crystal; symmetry; functional; formation energy per atom [eV/atom]; measured
BaSb₂O₄; P2₁/m; DFT (r2SCAN); -1.99; -
PtInAl; P4/nmm; DFT (r2SCAN); -0.78; -
ScZrCu₂; Fm-3m; DFT (r2SCAN); -0.17; -
CsLi₂P; Pmmn; DFT (r2SCAN); -0.65; -
CaRhIn₅; P4/mmm; DFT (r2SCAN); -0.47; -
YCu₄In; F-43m; DFT (r2SCAN); -0.30; -
NaNbS₆; Cc; DFT (r2SCAN); -0.77; -
LuMn₂Si₂; I4/mmm; DFT (r2SCAN); -0.61; -
Nb₂Pt₃Sn₃; Imm2; DFT (r2SCAN); -0.50; -
CaPt₃Si₂; P6/mmm; DFT (r2SCAN); -0.90; -
delafossite AgRhO₂; R-3m; r²SCAN+rVV10; -0.74; -
HfSn; P2₁3; DFT (r2SCAN); -0.29; -
GeTe; R-3m; r²SCAN+rVV10; -0.07; GeTe (R3m): formation enthalpy -7.8 kcal/mol (298 K)
MgTlAs; F-43m; r²SCAN+rVV10; -0.15; -
SnGeF₄; P2₁; optB86b-vdW; -2.27; -
SrAlSnTaO₆; R3m; r²SCAN+rVV10; -2.90; -